Calculated properties

Calculations on a Bi-for-Al substitution in aluminum nitride (AlN) (defect charge +2, concentration 1e20 cm⁻³, carrier-phonon scattering not included) with r²SCAN + T-matrix and Boltzmann transport (remark: this method missed its lab check on dopants that give free carriers; the defect's scattering is probably a little low) yield a lattice thermal conductivity at 300 K (perpendicular to c) of 104 W/(m K) and a lattice thermal conductivity at 300 K (along c) of 108 W/(m K).
With PBEsol (partly with r²SCAN force constants) + T-matrix and Boltzmann transport, we obtain for substitutional Ir on the C site (Ir_C) in zinc-blende CSi (defect charge +1, carrier-phonon scattering not included) (remark: the same calculation in r2SCAN missed its lab check on dopants that give free carriers; the defect's scattering is probably a little low; rough, as it's largely extrapolated to long waves; from a small supercell, whose images affect the defect strongly) a lattice thermal conductivity at 300 K (1e21 defects/cm³) of 38.0 W/(m K).
With r²SCAN + T-matrix and Boltzmann transport, we obtain for substitutional In on the Al site (In_Al) in corundum (Al2O3) (off-centre In configuration, q = -2, n_def = 1 × 10^20 cm^-3, phonon–electron scattering omitted, directional avg.) (remark: this method missed its lab check on dopants that give free carriers; the defect's scattering is probably a little low; may not be converged in the phonon mesh) a lattice thermal conductivity at 300 K (free paths limited by boundaries to 20 nm) of 9.83 W/(m K), a lattice thermal conductivity at 300 K (free paths limited by boundaries to 100 nm) of 14.6 W/(m K) and a lattice thermal conductivity at 300 K (free paths limited by boundaries to 1000 nm) of 20.5 W/(m K).
Calculations on Li at an interstitial site (Li_i) in monoclinic Ga2O3 (defects of charge +1 at 1×10²⁰ cm⁻³, no scattering by free electrons or holes, mean over crystal directions) with HSE06 (partly with r²SCAN force constants) + T-matrix and Boltzmann transport (remark: the same calculation in r2SCAN missed its lab check on dopants that give free carriers; the defect's scattering is probably a little low) yield a lattice thermal conductivity at 300 K (free paths limited by boundaries to 20 nm) of 5.13 W/(m K), a lattice thermal conductivity at 300 K (free paths limited by boundaries to 100 nm) of 7.99 W/(m K) and a lattice thermal conductivity at 300 K (free paths limited by boundaries to 1000 nm) of 11.9 W/(m K).
With r²SCAN + T-matrix and Boltzmann transport, we obtain for Cu at an interstitial site (Cu_i) in B1 MgO (defect charge +1, carrier-phonon scattering not included) (remark: this method missed its lab check on dopants that give free carriers; the defect's scattering is probably a little low; may not be converged in the phonon mesh; rough, as an atom is too loosely held to be harmonic) a lattice thermal conductivity at 300 K (1e17 defects/cm³) of 53.7 W/(m K), a lattice thermal conductivity at 300 K (1e18 defects/cm³) of 53.2 W/(m K), a lattice thermal conductivity at 300 K (1e19 defects/cm³) of 49.3 W/(m K), a lattice thermal conductivity at 300 K (1e20 defects/cm³) of 33.5 W/(m K) and a lattice thermal conductivity at 300 K (1e21 defects/cm³) of 12.1 W/(m K).
Calculations on Co at an interstitial site (Co_i) in C (space group Fd-3m) (charge -1, defect conc. 1E20 cm-3, w/o free-carrier scattering) with PBEsol (partly with r²SCAN force constants) + T-matrix and Boltzmann transport (remark: the same calculation in r2SCAN missed its lab check on dopants that give free carriers; from a small supercell, whose images affect the defect strongly) yield a lattice thermal conductivity at 300 K (with only the defect's force-constant change, as if it had no mass) of 472 W/(m K).
Calculations on Cu at an interstitial site (Cu_i) in cubic GaP (charge +1, defect conc. 1E20 cm-3, w/o free-carrier scattering) with PBEsol (partly with r²SCAN force constants) + T-matrix and Boltzmann transport (remark: the same calculation in r2SCAN missed its lab check on dopants that give free carriers; the defect's scattering is probably a little low; may not be converged in the phonon mesh) yield a lattice thermal conductivity at 300 K (free paths limited by boundaries to 20 nm) of 6.06 W/(m K), a lattice thermal conductivity at 300 K (free paths limited by boundaries to 100 nm) of 12.0 W/(m K) and a lattice thermal conductivity at 300 K (free paths limited by boundaries to 1000 nm) of 20.4 W/(m K).
With r²SCAN + T-matrix and Boltzmann transport, we obtain for substitutional C on the Sn site (C_Sn) in rutile O2Sn (uncharged, C shifted off its lattice site, akin to an interstitial next to a vacancy, 1E20 defects per cm³, mean over directions) (remark: this method missed its lab check) a lattice thermal conductivity at 300 K (with only the defect's mass change) of 39.9 W/(m K) and a lattice thermal conductivity at 300 K (with only the defect's force-constant change) of 23.4 W/(m K).
With HSE06 (partly with r²SCAN force constants) + T-matrix and Boltzmann transport, we obtain for substitutional Mg on the Ga site (Mg_Ga) in wurtzite GaN (space group P6_3mc) (defects of charge -1 at 1×10²⁰ cm⁻³, no scattering by free electrons or holes, mean over crystal directions) (remark: the same calculation in r2SCAN missed its lab check on dopants that give free carriers; the defect's scattering is probably a little low) a lattice thermal conductivity at 300 K (with only the defect's force-constant change) of 192 W/(m K).
Calculations on substitutional Ta on the Al site (Ta_Al) in zinc-blende AlAs (space group F-43m) (neutral charge state, spin moment 2 μB, defect density 1×10²⁰ cm⁻³) with r²SCAN + T-matrix and Boltzmann transport (remark: this method missed its lab check; leaves out scattering by the defect's spin or reorientation) yield a lattice thermal conductivity at 300 K (with only the defect's mass change) of 32.9 W/(m K) and a lattice thermal conductivity at 300 K (with only the defect's force-constant change) of 59.2 W/(m K).
With r²SCAN + T-matrix and Boltzmann transport, we obtain for substitutional Zr on the Ga site (Zr_Ga) in ZB AsGa (charge +1, defect conc. 1E20 cm-3, w/o free-carrier scattering) (remark: this method missed its lab check on dopants that give free carriers) a lattice thermal conductivity at 300 K (with only the defect's mass change) of 40.6 W/(m K).
Calculations on substitutional Sb on the Zn site (Sb_Zn) in GaInO4Zn (space group R3m) (modeled as ordered, net charge +1 per defect, ignoring phonon scattering by free carriers, mean over all directions) with r²SCAN + T-matrix and Boltzmann transport (remark: this method missed its lab check on dopants that give free carriers; the defect's scattering is probably a little low; the real, disordered material conducts heat much less well) yield a lattice thermal conductivity at 300 K (1e17 defects/cm³) of 24.7 W/(m K), a lattice thermal conductivity at 300 K (1e18 defects/cm³) of 23.8 W/(m K), a lattice thermal conductivity at 300 K (1e19 defects/cm³) of 20.1 W/(m K), a lattice thermal conductivity at 300 K (1e20 defects/cm³) of 12.5 W/(m K) and a lattice thermal conductivity at 300 K (1e21 defects/cm³) of 4.98 W/(m K).
With HSE06 (partly with r²SCAN force constants) + T-matrix and Boltzmann transport, we obtain for the silicon monovacancy (V_Si) in diamond cubic Si (defect charge +2, carrier-phonon scattering not included) (remark: the same calculation in r2SCAN missed its lab check on dopants that give free carriers; the change in the bonds probably reaches beyond the atoms calculated; from a small supercell, whose images affect the defect strongly; a lower structure may have been missed; this charge state may not be the stable one; rough, as an atom is too loosely held to be harmonic) a lattice thermal conductivity at 300 K (1e17 defects/cm³) of 171 W/(m K), a lattice thermal conductivity at 300 K (1e18 defects/cm³) of 156 W/(m K), a lattice thermal conductivity at 300 K (1e19 defects/cm³) of 113 W/(m K) and a lattice thermal conductivity at 300 K (1e20 defects/cm³) of 48.6 W/(m K).
Calculations on substitutional As on the Al site (As_Al) in AlSb (space group F-43m) (charge-neutral) with r²SCAN + T-matrix and Boltzmann transport (remark: this method missed its lab check) yield a lattice thermal conductivity at 300 K (1e17 defects/cm³) of 62.5 W/(m K), a lattice thermal conductivity at 300 K (1e18 defects/cm³) of 60.1 W/(m K), a lattice thermal conductivity at 300 K (1e19 defects/cm³) of 46.8 W/(m K), a lattice thermal conductivity at 300 K (1e20 defects/cm³) of 21.2 W/(m K) and a lattice thermal conductivity at 300 K (1e21 defects/cm³) of 6.41 W/(m K).
With PBEsol (partly with r²SCAN force constants) + T-matrix and Boltzmann transport, we obtain for substitutional Ni on the B site (Ni_B) in c-BN (neutral charge state, spin moment 3 μB, defect density 1×10²⁰ cm⁻³) (remark: the same calculation in r2SCAN missed its lab check; leaves out scattering by the defect's spin or reorientation; from a small supercell, whose images affect the defect strongly) a lattice thermal conductivity at 300 K (free paths limited by boundaries to 20 nm) of 58.2 W/(m K), a lattice thermal conductivity at 300 K (free paths limited by boundaries to 100 nm) of 143 W/(m K) and a lattice thermal conductivity at 300 K (free paths limited by boundaries to 1000 nm) of 246 W/(m K).
Calculations on interstitial Zn in β-Si3N4 (space group P63/m) (charge +2, no free-carrier scattering, 1e20 defects/cm³, averaged over directions) with r²SCAN + T-matrix and Boltzmann transport (remark: this method missed its lab check on dopants that give free carriers; the defect's scattering is probably a little low; this method makes the pure crystal's conductivity far too high; rough, as an atom is too loosely held to be harmonic) yield a lattice thermal conductivity at 300 K (free paths limited by boundaries to 20 nm) of 21.8 W/(m K), a lattice thermal conductivity at 300 K (free paths limited by boundaries to 100 nm) of 49.7 W/(m K) and a lattice thermal conductivity at 300 K (free paths limited by boundaries to 1000 nm) of 90.7 W/(m K).
With HSE06 (partly with r²SCAN force constants) + T-matrix and Boltzmann transport, we obtain for substitutional W on the Ge site (W_Ge) in zinc-blende GeSi (chemically ordered model, uncharged defects at 1E20/cm³, 2 unpaired e⁻ per defect) (remark: the same calculation in r2SCAN missed its lab check; leaves out scattering by the defect's spin or reorientation; from a small supercell, whose images affect the defect strongly; the real, disordered material conducts heat much less well) a lattice thermal conductivity at 300 K (with only the defect's mass change) of 51.8 W/(m K) and a lattice thermal conductivity at 300 K (with only the defect's force-constant change) of 65.0 W/(m K).
With r²SCAN + T-matrix and Boltzmann transport, we obtain for substitutional Si on the In site (Si_In) in bixbyite In2O3 (space group Ia-3) (In position of site symmetry S6, defect charge +1, defect density 1E20/cm³, electron-phonon scattering not included) (remark: this method missed its lab check on dopants that give free carriers; the defect's scattering is probably a little low) a lattice thermal conductivity at 300 K (free paths limited by boundaries to 20 nm) of 3.53 W/(m K), a lattice thermal conductivity at 300 K (free paths limited by boundaries to 100 nm) of 5.85 W/(m K) and a lattice thermal conductivity at 300 K (free paths limited by boundaries to 1000 nm) of 9.85 W/(m K).
Calculations on substitutional Ni on the Zn site (Ni_Zn) in zincite (OZn) (defect conc. 1E20/cm3, q = +1, 3 unpaired e⁻, directional avg., excl. free-carrier scattering) with HSE06 (partly with r²SCAN force constants) + T-matrix and Boltzmann transport (remark: the same calculation in r2SCAN missed its lab check on dopants that give free carriers; leaves out scattering by the defect's spin or reorientation) yield a lattice thermal conductivity at 300 K (with only the defect's mass change) of 54.0 W/(m K).
Calculations on ZB InP with PBEsol (partly with r²SCAN force constants) + Boltzmann transport (3- and 4-phonon and isotope scattering) (remark: only informally compared with measurements) yield a lattice thermal conductivity at 300 K (free paths limited by boundaries to 20 nm) of 4.64 W/(m K), a lattice thermal conductivity at 300 K (free paths limited by boundaries to 100 nm) of 12.3 W/(m K) and a lattice thermal conductivity at 300 K (free paths limited by boundaries to 1000 nm) of 30.4 W/(m K).